DFT results

crystal & symmetry & method & remark & energy of mixing from SrTiO3 and PbTiO3 in the I4/mcm structure [meV/atom] \\
\hline
O6PbSrTi2 & No. 121 & PBE0 & doubtful: it includes the strain energy of another functional's geometry & -0.659 \\